Ia-3 Lu2O3(110) on Im-3m Fe(110)
functional: r2SCAN+rVV10
remark: an idealized interface; this method failed its lab check
inverse interfacial capacitance density in the optical limit: -0.7 m²/F
ΔEOT (frozen ions): -0.3 angstrom

cubic CoCr2O4(100) with a cubic GeTe(100) overlayer
functional: r2SCAN+rVV10
closest atomic contact across the interface: 1.84 angstrom
interface dipole: -0.82 eV

Pt3Sn(111) on ZrSiO4(101) (zircon structure)
functional: r2SCAN+rVV10
vertical distance across the interface: 2.24 angstrom

Nb(110)–TaSi2(11−21) (C40 type) interface
functional: r2SCAN+rVV10
remark: this method failed its lab check
work of interfacial separation per unit area: 4.16 J/m²
adhesion energy W_ad (capped at twice the metal's surface energy): 4.16 J/m²
wetting angle: 47 °

largely disordered Hf3Pt on amorphous ZrO2 with 4.5 O/nm² between them
functional: r2SCAN meta-GGA
remark: a learned potential made the glass
separated-electrode WF: 3.789 eV

monoclinic BaO2H2(001) with a trigonal Ta2C(10-10) overlayer
functional: r2SCAN+rVV10
closest atomic contact across the interface: 1.99 angstrom
interface dipole: 3.46 eV

amorphous Ta0.8B0.2O2.3 on GaN
functional: dielectric-dependent PBE0
remark: a learned potential made the glass
computed energy gap of the insulator: 5.851 eV

Im-3m Nb(110) on P-3m1 Ge2Sb2Te5(0001)
functional: r2SCAN+rVV10
closest atomic contact across the interface: 2.71 angstrom
interface dipole: 0.39 eV

rhombohedral Bi2Se3(0001) with a hexagonal Ru7B3(0001) overlayer
functional: r2SCAN+rVV10
closest atomic contact across the interface: 2.47 angstrom
interface dipole: -0.29 eV

In(101)–Al-terminated Ti3AlC2(0001) (312 MAX type) interface
functional: r2SCAN+rVV10
work of interfacial separation per unit area: 1.56 J/m²
adhesion energy W_ad (capped at twice the metal's surface energy): 1.03 J/m²
wetting angle: 0 °
vertical distance across the interface: 2.56 angstrom

Mg3Fe on amorphous HfSiO4
functional: r2SCAN meta-GGA
remark: a learned potential made the glass; this method failed a lab check: effective work function on HfO₂
effective work function: 3.618 eV

Zr2Si/Si(110) interface, with segregated Se
functional: r2SCAN meta-GGA
interface energy E_int: 0.47 J/m²